Relaxed structures from a DFT study of interstitial O near the interface of Al2O3 on Si(001)

They can include metastable forms and reference structures, such as a clean host or a free molecule. Learned potentials proposed many of the starting structures, and made any amorphous part.

A periodic cell (Al108H8O187Si208), relaxed in HSE06:
511
Lattice="10.8885 10.8885 0 -10.8885 10.8885 0 0.0498 0.3116 31.9149" pbc="T T T"
O 1.434 4.234 0.081
O -6.859 7.108 0.135
O 4.055 7.091 0.133
O 1.475 15.159 0.081
Si -2.72 13.236 0.3
Si 0.227 5.293 0.539
Si -5.791 5.931 0.541
Si 5.116 5.906 0.542
Si -4.92 10.373 0.503
Si 6.004 10.434 0.51
Si 0.307 16.258 0.546
Si -2.515 2.591 0.556
Si -0.194 0.463 0.691
Si 2.55 3.186 0.724
Si 3.045 8.242 0.72
Si -7.844 8.273 0.738
Si -3.159 8.756 0.663
Si 7.734 8.782 0.674
Si -0.21 11.338 0.673
Si 2.558 14.082 0.723
O -2.328 14.689 0.865
Si 1.383 6.958 1.811
Si -4.063 12.162 1.836
Si 6.873 12.236 1.846
Si 1.41 17.901 1.835
Si -1.331 4.176 1.892
Si -4.094 6.973 1.857
Si 6.803 6.988 1.86
Si -1.394 9.699 1.888
Si 9.491 9.726 1.905
Si 1.423 1.557 1.988
Si 4.104 4.342 1.992
Si -6.586 9.669 2.028
Si 4.297 9.686 2.002
Si 1.396 12.461 1.971
Si 4.108 15.237 1.994
Si -1.247 15.278 1.98
Si -5.354 13.736 3.146
Si -2.69 5.599 3.182
Si 0.039 8.319 3.179
Si 2.825 11.06 3.233
Si 5.521 13.738 3.163
Si 0.042 19.241 3.198
Si 0.002 2.87 3.341
Si 2.71 5.666 3.321
Si -2.678 11.029 3.346
Si -8.037 11.061 3.255
Si -0.021 13.772 3.33
Si -2.671 16.593 3.269
Si 2.712 16.561 3.323
Si -5.346 8.268 3.393
Si 5.534 8.286 3.381
Si 8.204 11.048 3.367
Si -4.019 15.125 4.549
Si -4.033 4.224 4.559
Si -1.329 6.968 4.567
Si -9.459 9.699 4.572
Si 1.416 9.685 4.554
Si -6.715 12.449 4.605
Si 4.145 12.442 4.597
Si 1.37 15.16 4.648
Si -1.313 17.93 4.636
Si -1.325 1.519 4.703
Si 1.384 4.26 4.654
Si -6.783 6.966 4.693
Si 4.104 6.973 4.681
Si -4.003 9.653 4.711
Si 6.874 9.663 4.715
Si -1.337 12.404 4.688
Si 0.078 0.148 5.981
Si -2.696 2.908 5.998
Si 2.78 2.892 5.974
Si -5.393 5.57 5.964
Si 0.023 5.628 5.982
Si 5.496 5.574 5.954
Si -2.637 8.296 6.019
Si -8.136 8.353 5.998
Si 2.747 8.352 5.989
Si 0.069 11.028 5.963
Si -5.392 11.063 5.995
Si 5.48 11.069 5.993
Si -2.696 13.798 5.993
Si 2.764 13.783 5.967
Si 0.027 16.53 5.996
Si 8.241 8.342 6.059
Si 1.424 1.519 7.339
Si 4.138 4.245 7.331
Si -1.325 4.262 7.35
Si -4.035 6.935 7.34
Si 6.85 6.939 7.341
Si 1.399 6.981 7.346
Si -1.276 9.682 7.343
Si 4.113 9.701 7.347
Si 1.413 12.402 7.328
Si 4.131 15.127 7.33
Si -1.326 15.153 7.347
Si -6.767 9.702 7.35
Si 9.614 9.708 7.372
Si -4.036 12.424 7.36
Si 6.845 12.424 7.36
Si 1.406 17.874 7.359
Si 0.042 2.88 8.693
Si -2.675 5.606 8.722
Si 2.783 5.609 8.685
Si -5.396 8.321 8.69
Si 0.059 8.34 8.717
Si 5.487 8.323 8.689
Si -8.126 11.046 8.717
Si -2.646 11.049 8.692
Si 2.756 11.046 8.711
Si 8.237 11.065 8.708
Si -5.407 13.787 8.704
Si 0.039 13.765 8.688
Si 5.476 13.786 8.705
Si -2.676 16.496 8.72
Si 2.786 16.495 8.691
Si 0.06 19.233 8.725
Si 1.412 4.246 10.032
Si -4.011 9.68 10.038
Si 6.874 9.68 10.039
Si -6.761 12.414 10.041
Si 4.123 12.411 10.039
Si 1.411 15.13 10.031
Si -1.309 1.53 10.095
Si -4.037 4.242 10.068
Si -6.742 6.955 10.069
Si -1.316 6.996 10.055
Si 4.141 6.957 10.067
Si -9.484 9.693 10.099
Si 1.401 9.691 10.094
Si -1.309 12.408 10.085
Si -4.035 15.131 10.067
Si -1.317 17.884 10.056
Si -2.706 2.877 11.443
Si 2.751 2.862 11.391
Si -5.346 5.624 11.444
Si 0.053 5.627 11.37
Si -8.117 8.307 11.423
Si -2.669 8.334 11.443
Si 2.769 8.308 11.421
Si 8.217 8.334 11.443
Si -5.357 11.077 11.363
Si 5.527 11.076 11.365
Si 2.75 13.748 11.391
Si -2.704 13.76 11.437
Si -5.347 16.513 11.44
Si 0.053 16.514 11.368
Si 0.036 0.155 11.478
Si 0.037 11.042 11.476
Si -1.341 4.307 12.704
Si -6.694 9.698 12.67
Si 4.192 9.697 12.671
Si -6.719 15.08 12.692
Si 4.168 15.078 12.692
Si -1.339 15.191 12.701
Si 1.41 1.532 12.813
Si 1.389 6.947 12.779
Si -1.358 9.696 12.849
Si 9.529 9.695 12.85
Si -4.05 12.386 12.83
Si 1.411 12.418 12.813
Si 6.836 12.386 12.832
Si 1.39 17.833 12.779
Si -3.978 6.975 12.853
Si -3.979 17.863 12.852
Si 2.83 5.53 14.006
Si 2.829 16.417 14.008
Si -0.045 2.954 14.055
Si -5.355 8.432 14.102
Si 5.532 8.43 14.102
Si -8.02 11.003 14.058
Si 2.867 11 14.059
Si -0.043 13.841 14.056
Si -2.602 5.582 14.225
Si -0.003 8.288 14.162
Si -5.43 13.767 14.164
Si 5.457 13.766 14.166
Si -2.601 16.468 14.222
Si -0.004 19.174 14.161
Si -2.732 11.05 14.27
Si 8.155 11.048 14.271
Si -6.727 6.975 15.258
Si 4.161 6.974 15.26
Si 1.448 4.199 15.354
Si -9.436 9.676 15.353
Si 1.453 9.675 15.358
Si 1.448 15.086 15.358
Si -1.388 1.665 15.514
Si -1.385 12.553 15.514
Si -4.04 15.093 15.525
Si 6.845 15.094 15.527
Si -6.781 12.378 15.55
Si 4.107 12.375 15.552
Si -1.281 6.952 15.675
Si -4.112 9.698 15.705
Si 6.776 9.694 15.707
Si -1.281 17.838 15.678
Si 0.472 0.61 16.388
Si 0.473 11.498 16.393
Si 2.159 2.293 16.555
Si -5.182 5.914 16.64
Si 5.707 5.909 16.639
Si 2.681 8.137 16.616
Si 2.162 13.18 16.56
Si 2.68 19.027 16.611
Si 0.524 5.81 16.751
Si 0.525 16.698 16.757
Si -2.904 8.116 17.015
Si -2.924 13.622 17.041
Si 7.959 13.62 17.04
Si -2.907 18.999 17.021
O 1.575 7.022 17.145
Si -5.284 11.334 17.081
Si 5.602 11.327 17.084
O 1.575 17.912 17.141
O -4.029 6.928 17.271
O -4.031 17.81 17.275
O -3.913 12.28 17.501
O 6.971 12.276 17.501
H 0.163 0.318 17.818
H 4.931 5.349 17.762
O -7.3 8.717 17.799
O 3.593 8.714 17.802
H 0.161 11.207 17.822
H 4.934 16.248 17.768
O 2.17 2.361 18.218
O 0.438 5.046 18.197
O 2.181 13.249 18.222
O 0.444 15.938 18.207
O -2.36 8.764 18.382
O 8.523 8.758 18.39
O -2.604 3.345 18.471
O -2.593 14.238 18.47
O -5.686 11.275 18.714
O 5.204 11.265 18.719
Al 1.055 3.626 19.243
Al 1.065 14.515 19.247
O -9.409 10.032 19.287
O 1.486 10.035 19.285
Al -9.284 11.741 19.274
Al 1.614 11.742 19.279
Al -3.858 11.779 19.4
Al 7.028 11.775 19.401
Al -7.164 8.262 19.453
Al 3.732 8.261 19.457
O 2.491 4.667 19.602
O -5.467 7.601 19.62
O 5.43 7.604 19.622
O -2.102 11.496 19.603
O 8.784 11.493 19.601
O 2.499 15.554 19.609
O 0.342 2.049 19.686
Al 1.155 6.045 19.744
O 0.348 12.939 19.683
O -5.484 15.592 19.824
O 5.408 15.581 19.829
Al 1.158 16.931 19.759
O -2.976 5.606 19.857
Al -2.24 9.633 19.925
Al 8.646 9.631 19.931
O -2.969 16.495 19.867
O 2.243 7.473 19.994
O 2.241 18.362 19.998
Al -3.258 3.769 20.142
Al -4.636 6.144 20.054
O -0.201 7.202 20.087
Al -3.242 14.659 20.144
Al -4.63 17.034 20.057
O -0.2 18.088 20.103
Al 0.855 8.777 20.35
O -3.979 10.163 20.294
O 6.909 10.162 20.307
O -4.301 13.187 20.305
O 6.58 13.178 20.31
Al -6.446 11.105 20.394
Al 4.451 11.099 20.406
Al 0.851 19.666 20.358
O -7.991 11.944 20.485
O 2.905 11.941 20.494
Al -1.059 1.594 20.628
Al 3.899 4.425 20.577
O 0.264 4.677 20.562
Al -1.051 12.483 20.627
Al 3.903 15.306 20.588
O 0.276 15.558 20.575
Al -1.772 6.626 20.692
O -6.603 9.411 20.675
O 4.29 9.405 20.688
Al -1.769 17.516 20.711
O -0.722 9.617 20.806
O -0.725 20.508 20.812
Al -4.869 8.726 20.953
Al 6.028 8.719 20.967
O -2.815 8.101 21.072
O -2.815 18.99 21.087
O -1.823 3.125 21.154
O -1.814 14.012 21.16
O -6.753 13.916 21.621
O 4.138 13.912 21.637
O -4.773 6.59 21.799
O 6.12 6.596 21.803
O -5.654 11.617 21.902
O 5.236 11.611 21.919
O -0.29 0.92 22.049
O 3.412 5.491 22.008
O -0.27 11.806 22.039
Al -8.075 12.79 22.042
O 3.412 16.372 22.018
Al -0.458 4.438 22.132
O 1.378 9.191 22.11
Al 2.818 12.78 22.055
Al -5.033 13.381 22.054
Al 5.857 13.377 22.063
O -3.952 14.934 22.055
O 6.932 14.931 22.052
Al -0.449 15.317 22.145
O 1.371 20.08 22.116
O -1.808 5.688 22.221
O -1.8 16.571 22.236
O 1.528 3.112 22.359
O 1.537 13.99 22.384
Al -0.239 10.022 22.512
Al -0.249 20.911 22.522
O -4.68 9.13 22.719
O 6.224 9.129 22.735
Al 4.662 6.454 22.758
Al 4.66 17.343 22.761
Al -2.685 8.429 22.875
Al 8.2 8.433 22.896
Al -4.224 10.922 22.901
Al 6.673 10.923 22.914
O -3.524 12.549 22.903
O 7.37 12.549 22.906
Al -2.56 3.112 22.961
Al 2.168 4.639 22.964
O 0.717 5.601 23.041
Al -2.559 13.997 22.967
Al 2.178 15.519 22.984
Al -3.665 5.564 23.093
Al -3.662 16.451 23.104
O 0.724 16.48 23.057
O -0.895 8.295 23.18
O -2.547 10.199 23.245
O -0.898 19.178 23.181
O -6.91 7.952 23.258
O 3.991 7.955 23.259
O 8.353 10.205 23.266
O -8.723 11.78 23.312
O 2.177 11.76 23.322
O -0.814 3.17 23.425
Al -8.468 8.751 23.413
Al 2.432 8.753 23.405
O -0.813 14.043 23.435
Al 0.435 1.815 23.487
Al 0.435 12.682 23.503
Al 0.017 6.983 23.942
O -3.237 7.139 23.949
Al 0.015 17.868 23.944
O -5.611 13.603 23.954
O 5.299 13.609 23.974
O -5.402 16.438 23.99
O 5.489 16.445 23.995
O -3.233 18.025 23.971
O -0.137 10.802 24.236
O -0.124 21.68 24.249
O -2.925 4.343 24.3
Al -5.917 9.168 24.266
Al 4.987 9.164 24.28
O -2.922 15.228 24.308
O 2.974 4.127 24.422
O 2.992 15.019 24.447
O -5.17 10.815 24.479
O 5.733 10.815 24.497
O 1.471 7.824 24.569
O 1.463 18.714 24.582
O 3.205 9.739 24.718
O -7.697 9.756 24.703
Al -6.151 15.074 24.692
Al 4.758 15.08 24.712
Al -1.748 10.44 24.822
Al 9.149 10.459 24.847
Al -8.774 11.315 25.067
Al 2.153 11.315 25.077
Al -5.84 12.291 25.066
Al 5.087 12.3 25.093
O 1.029 2.05 25.274
O 1.055 12.928 25.288
O -0.623 6.139 25.352
O -0.622 17.038 25.357
Al -2.012 5.055 25.586
Al -3.493 7.667 25.636
O -5.18 8.284 25.636
Al -2.004 15.945 25.59
Al 7.407 7.665 25.665
O 5.716 8.28 25.652
O -2.32 9.01 25.692
O 8.567 9.026 25.708
O -7.465 12.447 25.673
O 3.454 12.443 25.682
Al 2.315 3.137 25.837
Al 2.34 14.017 25.852
Al 2.01 8.425 26.191
O -2.354 11.44 26.162
O 8.556 11.467 26.197
Al 1.987 19.308 26.21
O -3.16 6.092 26.437
O -9.453 10.205 26.446
O 1.45 10.207 26.434
O -5.042 12.864 26.544
O -6.409 15.212 26.463
O 4.513 15.219 26.488
O -3.145 16.972 26.462
O 1.847 4.882 26.58
O 5.881 12.882 26.574
O 1.867 15.765 26.612
O -1.02 4.213 26.808
O 3.477 7.421 26.757
O -0.974 15.111 26.789
O 3.467 18.315 26.757
Al 0.279 5.736 26.914
Al 0.286 16.613 26.918
Al 3.399 5.687 27.055
Al -3.544 12.236 27.131
Al 3.423 16.582 27.07
O 0.805 7.509 27.175
Al 7.362 12.238 27.191
O 0.788 18.388 27.198
Al -2.657 9.752 27.341
Al -5.692 8.111 27.412
Al 5.2 8.1 27.427
Al 8.235 9.74 27.365
O -3.639 8.285 27.666
O 7.258 8.27 27.672
Al 0.424 10.846 27.741
Al -6.179 13.729 27.652
Al 4.747 13.744 27.692
O -8.148 13.752 27.714
O 2.772 13.754 27.722
Al -10.475 10.841 27.762
O -0.946 9.719 27.935
Al -1.212 2.971 27.994
O -2.91 13.574 28.016
Al -1.193 13.864 27.963
O -0.949 20.595 27.967
Al -3.266 6.586 28.16
O -3.825 10.895 28.215
O 7.063 10.87 28.23
O 7.968 13.524 28.18
Al -3.268 17.458 28.192
O -0.267 1.511 28.336
O -5.231 6.536 28.254
O 5.669 6.537 28.28
O -0.263 12.399 28.314
O -6.19 9.429 28.363
O 4.702 9.413 28.391
O -1.448 6.887 28.53
Al -0.245 8.132 28.467
Al -0.252 19.003 28.506
O -1.47 17.771 28.596
O 0.511 5.223 28.677
O 0.498 16.101 28.689
Al 1.908 4.189 28.812
O 3.324 5.265 28.831
O -6.455 12.237 28.785
O 4.446 12.235 28.797
Al 1.911 15.085 28.801
O 3.333 16.154 28.842
O -9.089 10.942 28.947
O 1.808 10.946 28.934
O -5.295 14.667 28.891
Al -8.181 12.428 28.953
Al 2.717 12.432 28.955
O 5.619 14.663 28.966
Al -5.425 10.747 29.125
Al 5.466 10.74 29.137
O -2.92 5.224 29.285
O -2.936 16.072 29.318
Al 5.006 5.381 29.416
Al -3.613 14.467 29.406
Al 5.014 16.286 29.421
Al 7.304 14.523 29.534
Al -1.069 5.409 29.617
O -0.985 3.509 29.678
O -1.01 14.372 29.667
Al -1.077 16.276 29.655
O 1.652 2.708 29.871
O 0.56 8.609 29.862
O 1.644 13.598 29.86
O 0.574 19.487 29.886
Al -0.024 2.081 30.175
Al -0.028 12.953 30.15
Al 1.414 9.945 30.376
Al -9.483 9.952 30.394
O -5.219 10.84 30.852
O 5.718 10.908 30.854
O -3.489 13.589 30.859
O -10.485 11.338 31.047
O 0.424 11.334 31.039
O -5.382 16.412 31.045
O 5.514 16.465 31.041
O -0.592 6.001 31.171
H -2.682 8.681 31.201
H 8.215 8.716 31.211
O 7.546 14.065 31.163
O -0.551 16.891 31.186
O -8.278 9.629 31.531
O 2.623 9.59 31.499
H -7.495 13.75 31.554
H 3.396 13.748 31.553
O -1.093 2.006 31.895
O -1.148 12.836 31.856
